| formula | case | functional | remark | result |
|---|---|---|---|---|
| reaction MoO(PhEt)* → MoO* + PhEt* on Mo(321) | PhEt: ethylbenzene | optB88-vdW//rev-vdW-DF2 | the same calculation in rev-vdW-DF2 missed its lab check | activation barrier from the adsorbed reactant 0.62 eV |
| loss of one H atom from adsorbed NH₂N to the Ru(101̄1) surface, leaving NHN* and H* | - | rev-vdW-DF2 | this method missed its lab check | activation barrier from the adsorbed reactant 0.73 eV |
| splitting of surface-bound CH₃CH₂CH₃ into surface-bound CH₃CH₂CH₂ and one hydrogen adatom on the silicon/titanium-terminated (131) face of C54 TiSi₂ (a-axis shortest, c-axis longest) | - | rev-vdW-DF2 | this method missed its lab check; the barrier may be too low, as DFT didn't follow the whole path | activation barrier from the adsorbed reactant 0.85 eV; energy of the transition state relative to the gas-phase reactant 0.17 eV |
| CH₃OH* dissociation into CH₃* + OH* on ScSi(010) with a mixed Sc/Si termination (c < a < b) | - | rev-vdW-DF2 | this method missed its lab check; the program warned about an electronic state | activation barrier from the adsorbed reactant 0.84 eV |
| the reaction RhCp(CO)2* → Rh(cyclo[CCHCHCHCH])(CO)2* + H* on Rh(111) precovered with 1.3 (Cp) per nm² | 1.57 nm² cell | RPBE//rev-vdW-DF2 | it may split as it lands; the barrier may be too high, as the path starts above the reactants' lowest state | activation barrier from the adsorbed reactant 1.21 eV |
| reaction Mo(CH3C(CH2)(CH3)N)((CH3)3CN)* → Mo((CH3)3CN)* + CH3C(CH2)(CH3)N* on Si-terminated hexagonal MoSi2(10-11) | - | RPBE//rev-vdW-DF2 | the saddle has no imaginary mode on a rigid slab | activation barrier from the adsorbed reactant 1.07 eV |
| the reaction Mo((CH3)3CN)2(N(CH3)2)(NH2)* → Mo((CH3)3CN)2(N(CH3)2)(NH)* + H* on Mo/N-terminated β-Mo2N(001) | - | rev-vdW-DF2 | this method missed its lab check; the program warned about an electronic state | activation barrier from the adsorbed reactant 1.44 eV |
| elementary step SiH₃OC(CH₃)(CHC(CH₃)(O))* → SiH₂OC(CH₃)(CHC(CH₃)(O))* + H* over the Ir(211) slab | - | r2SCAN+rVV10//rev-vdW-DF2 | the same calculation in rev-vdW-DF2 missed its lab check; a lower, chelated state may have been missed; it probably has a faster way to split; the saddle is mainly another motion than the bond's breaking | activation barrier from the adsorbed reactant 0.19 eV |
| reaction Co(tmeda)Cl* → CoCl* + tmeda* on Co/Si-terminated CoSi(100) | tmeda: tetramethylethylenediamine | r2SCAN+rVV10//rev-vdW-DF2 | the same calculation in rev-vdW-DF2 missed its lab check; the energy of spin polarization is rev-vdW-DF2's; the barrier may be far too high, as the path may not begin at the reactant's lowest pose; DFT didn't follow the whole path; the slab's lower magnetic state isn't used | activation barrier from the adsorbed reactant 0.97 eV |